Computed values

r2SCAN+rVV10 predicts that Rb4CaCd3Br12 (Im-3m) has a rubidium 4p occupation number per atom of 6.0, a VBM-referenced center of mass of the occupied Rb 4p partial DOS of -9.52 eV, a cadmium 4d occupation number per atom of 10, a VBM-referenced center of mass of the occupied Cd 4d partial DOS of -7.25 eV, a bromine 4p occupation number per atom of 5.7 and a VBM-referenced center of mass of the occupied Br 4p partial DOS of -1.27 eV. r²SCAN gives orthorhombic PdRhCa₂P₂ (Pmc2₁, no. 26) a rhodium 4d occupation number per atom of 8.5, an occupied Rh 4d band centre relative to EF of -2.70 eV, a palladium 4d occupation number per atom of 9.4, an occupied Pd 4d band centre relative to EF of -3.31 eV, a phosphorus 3p occupation number per atom of 4.1 and an occupied P 3p band centre relative to EF of -3.20 eV. r²SCAN gives DyCuSn (P63/mmc) a tin 5p occupation number per atom of 3.3 and an occupied Sn 5p band centre relative to EF of -2.60 eV. r2SCAN+U predicts that monoclinic Sn₂Co₂BaO₇ (C2/m, no. 12) has a barium 5p occupation number per atom of 5.9, a VBM-referenced center of mass of the occupied Ba 5p partial DOS of -11.28 eV, a cobalt 3d occupation number per atom of 7.2, a VBM-referenced center of mass of the occupied Co 3d partial DOS of -2.61 eV, a tin 5s occupation number per atom of 0.6 and a VBM-referenced center of mass of the occupied Sn 5s partial DOS of -7.27 eV. r²SCAN predicts that tetragonal Ga₂IrNiFe₂Mn₂ (P-4m2, no. 115) has an iridium 5d occupation number per atom of 8.1, an occupied Ir 5d band centre relative to EF of -3.22 eV, a gallium 4s occupation number per atom of 1.3, an occupied Ga 4s band centre relative to EF of -7.62 eV, a gallium 4p occupation number per atom of 2.7 and an occupied Ga 4p band centre relative to EF of -3.90 eV. r²SCAN predicts that tetragonal Ga₄CuPt₃Y₂ (P-4m2, no. 115) has an yttrium 4d occupation number per atom of 1.9, an occupied Y 4d band centre relative to EF of -2.66 eV, a platinum 5d occupation number per atom of 9.0, an occupied Pt 5d band centre relative to EF of -3.77 eV, a copper 3d occupation number per atom of 9.7 and an occupied Cu 3d band centre relative to EF of -3.15 eV. r²SCAN predicts that tetragonal Co₃Ti₂Zr (P4/mmm, no. 123) has a zirconium 4d occupation number per atom of 3.3, an occupied Zr 4d band centre relative to EF of -2.37 eV, a titanium 3d occupation number per atom of 2.9, an occupied Ti 3d band centre relative to EF of -2.30 eV, a cobalt 3d occupation number per atom of 7.8 and an occupied Co 3d band centre relative to EF of -2.54 eV. r²SCAN gives Ce2Re3Si5 (P4/mnc) a silicon 3p occupation number per atom of 2.6 and an occupied Si 3p band centre relative to EF of -3.82 eV. r²SCAN predicts that Lu3HgN (Pm-3m) has a nitrogen 2p occupation number per atom of 4.1 and an occupied N 2p band centre relative to EF of -4.34 eV. r²SCAN predicts that monoclinic Co₃FeLa₂ (Cm, no. 8) has a cobalt 3d occupation number per atom of 7.8 and an occupied Co 3d band centre relative to EF of -2.02 eV. r2SCAN+rVV10 predicts that monoclinic UIn₂Te₃ (C2/m, no. 12) has an indium 5s occupation number per atom of 1.8, an occupied In 5s band centre relative to EF of -3.49 eV, an indium 5p occupation number per atom of 1.2, a uranium 6d occupation number per atom of 2.4, a uranium 5f occupation number per atom of 3.0 and an occupied U 5f band centre relative to EF of -0.76 eV. r²SCAN gives cubic Mg₂₃Ce₆Ge (Fm-3m, no. 225) a cerium 5d occupation number per atom of 2.8, an occupied Ce 5d band centre relative to EF of -1.24 eV, a cerium 4f occupation number per atom of 1.1, an occupied Ce 4f band centre relative to EF of -0.48 eV, a germanium 4s occupation number per atom of 1.4 and an occupied Ge 4s band centre relative to EF of -7.75 eV.